First-principles data

Y3PdLiAg (I4/mmm) by SCAN (remark: doubtful: it includes the strain energy of another functional's geometry) -> energy of mixing from Y3PdAg2 and Y3PdLi2 in the P4/mmm structure -30.64 meV/atom